Computed values

formula  case  functional  remark  result
thermal ALD of Co on Co(0001) from Co(iPr-amd)2, then AlH3(N(CH3)3)  doses: 10 Pa for 2 s then 100 Pa for 10 s, with 5 s purges, iPr-amd: N,N'-diisopropylacetamidinate  a mean-field microkinetic model on RPBE//rev-vdW-DF2 (worse than guessing on published processes)  this model missed its lab check; the precursor already loosens a ligand as it lands; the model has no sink for the precursor's carbon, so any that stays limits growth; the precursor may be bound too weakly, as this method favours another spin; saturation is unsure, as dense layers rebuild the surface; the cycles deposit an excess of the co-reactant's metal, with solid CoAl favoured; the co-reactant alone keeps depositing its own metal  net growth per cycle (GPC) of Co at 100 °C 0.00 atoms/nm²; net growth per cycle (GPC) of Co at 200 °C 0.00 atoms/nm²; net growth per cycle (GPC) of Co at 300 °C 0.00 atoms/nm²; net growth per cycle (GPC) of Co at 400 °C 0.00 atoms/nm²
thermal ALD of CoSi2 on Co/Si-terminated CoSi2(110) from Co(iPr-dad)2, then SiH3Cl  doses: 10 Pa for 2 s then 100 Pa for 10 s, with 5 s purges, iPr-dad: 1,4-diisopropyl-1,4-diazabutadiene  a mean-field microkinetic model on r²SCAN+rVV10//rev-vdW-DF2 (worse than guessing on published processes)  this model missed its lab check; the model has no sink for the precursor's carbon, so any that stays limits growth; saturation is unsure, as dense layers rebuild the surface; no growth of CoSi2, with solid Si3N4 favoured; that may be false, as this functional puts deposition too far uphill  net growth per cycle (GPC) of Co at 100 °C 0.00 atoms/nm²; net growth per cycle (GPC) of Si at 100 °C 0.00 atoms/nm²; net growth per cycle (GPC) of Co at 300 °C 0.00 atoms/nm²; net growth per cycle (GPC) of Si at 300 °C 0.00 atoms/nm²